Calculated properties

| Formula | System | Theory | Remark | Result |
|---|---|---|---|---|
| aq. reaction producing Si(OH)2(OOH)(SiH3) + SiH4 from H2O2 + Si(OH)2(SiH3)2 | purely implicit solvation in pure water, undissociated molecules at 1 M | DLPNO-CCSD(T)/CBS//B3LYP-D4 plus ωB97M-V/SMD solvation | checked against only a few measurements | Gibbs free energy change for the reaction at 25 °C -101.2 kJ mol⁻¹ |
| aq. reaction producing Si(OH)(CH3)(NH2)2 + SiH3(NH2) from Si(CH3)(NH2)2(NHSiH3) + H2O | purely implicit solvation in pure water, undissociated molecules at 1 M | LC-ωPBE-D3(BJ)/SMD//B3LYP-D4 | checked against only a few measurements | Gibbs free energy change for the reaction at 25 °C -37.4 kJ mol⁻¹ |
| aq. reaction producing H2O + GeF(OH)3 from HF + Ge(OH)4 | purely implicit solvation in pure water, undissociated molecules at 1 M | ωB97M-V/C-PCM//B3LYP-D4 | checked against only a few measurements | Gibbs free energy change for the reaction at 25 °C -19.1 kJ mol⁻¹ |
| the aqueous reaction H2O + Si(OH)2(CH2Cl)(OSiH3) → SiH3(OH) + Si(OH)3(CH2Cl) | undissociated molecules at 1 mol/L in pure water, no explicit solvent | ωB97M-V/C-PCM//B3LYP-D4 | checked against only a few measurements | Gibbs free energy change for the reaction at 25 °C 7.4 kJ mol⁻¹ |
| the aqueous reaction HBr + Ti(OH)3(OTi(OH)3) → TiBr(OH)3 + Ti(OH)4 | undissociated molecules at 1 mol/L in pure water, no explicit solvent | PBE0-D3(BJ)/SMD//B3LYP-D4 | checked against only a few measurements | Gibbs free energy change for the reaction at 25 °C -27.1 kJ mol⁻¹ |
| aq. reaction producing CH3COOH + Ge(OH)(SiH3)3 from CH3C(O)OOH + GeH(SiH3)3 | purely implicit solvation in pure water, undissociated molecules at 1 M | LC-ωPBE-D3(BJ)/SMD//B3LYP-D4 | checked against only a few measurements | Gibbs free energy change for the reaction at 25 °C -344.6 kJ mol⁻¹ |
| the aqueous reaction HCl + Sn(OH)3(NHSn(OH)3) → Sn(OH)3(NH2) + SnCl(OH)3 | undissociated molecules at 1 mol/L in pure water, no explicit solvent | r²SCAN-D4/SMD//B3LYP-D4 | checked against only a few measurements | Gibbs free energy change for the reaction at 25 °C -77.9 kJ mol⁻¹ |
| the aqueous reaction H3PO4 + Si(OH)2(GeH3)2 → Si(OH)2(GeH3)(OP(O)(OH)2) + GeH4 | undissociated molecules at 1 mol/L in pure water, no explicit solvent | ωB97M-V/SMD//B3LYP-D4 | checked against only a few measurements | Gibbs free energy change for the reaction at 25 °C -107.0 kJ mol⁻¹; electronic energy difference ΔEel (products minus reactants) -109.2 kJ mol⁻¹ |
| aq. reaction producing Si(OH)(OCH3)2(CH2CH2CH3) + CH3OH from Si(OCH3)3(CH2CH2CH3) + H2O | purely implicit solvation in pure water, undissociated molecules at 1 M | DLPNO-CCSD(T)/CBS//B3LYP-D4 plus ωB97M-V/SMD solvation | checked against only a few measurements | Gibbs free energy change for the reaction at 25 °C -8.0 kJ mol⁻¹ |
| the aqueous reaction CH3C(O)OOH + Ge(SiH3)3(OSiH3) → CH3COOH + Ge(SiH3)2(OSiH3)2 | undissociated molecules at 1 mol/L in pure water, no explicit solvent | DLPNO-CCSD(T)/CBS//B3LYP-D4 plus ωB97M-V/SMD solvation | checked against only a few measurements | Gibbs free energy change for the reaction at 25 °C -445.7 kJ mol⁻¹ |
| aq. reaction producing Si(OH)(GeH3)3 + H2 from H2O + SiH(GeH3)3 | purely implicit solvation in pure water, undissociated molecules at 1 M | PBE0-D3(BJ)/SMD//B3LYP-D4 | checked against only a few measurements | Gibbs free energy change for the reaction at 25 °C -31.9 kJ mol⁻¹ |
| aqueous reaction H3PO4 + [Si(OH)3(OAl(OH)3)]⁻ → [P(O)(OH)2(OAl(OH)3)]⁻ + Si(OH)4 | purely implicit solvation in pure water, undissociated molecules at 1 M | DLPNO-CCSD(T)/CBS//B3LYP-D4 plus ωB97M-V/SMD solvation | checked against only a few measurements | Gibbs free energy change for the reaction at 25 °C -32.7 kJ mol⁻¹ |